compound; case; functional; remark; total energy referenced to 0.5 NaCl-type CaO plus 0.5 wurtzite-type ZnO [meV per formula unit]
B1 CaO with 8 substitutional Zn on the Ca sublattice per 16-formula-unit supercell; single SQS, relaxed to zero stress; r²SCAN+rVV10; not checked against measurements; 189.1